According to OFR2, a neutral germanium vacancy in Au1 Ge1 Hf4 N2 (space group P6̄m2) (32-atom host supercell, chemical potentials taken from the elemental phases) (remark: doubtful: it includes the strain energy of another functional's geometry) has a defect formation energy of 2.07 eV.